## CuAu-ordered GaAlAs2 [P-4m2]
PBEsol+D3 results
calculated smallest direct gap: 0.814 eV

## Br$_3$CsPb [No. 38]
MS2 results
calculated smallest direct gap: 2.026 eV

## F$_2$I$_2$PbSn [No. 99]
PBEsol results
calculated smallest direct gap: 1.716 eV

## AlB$_2$N$_3$ [No. 63]
HSE06@PBE results
calculated smallest direct gap: 4.825 eV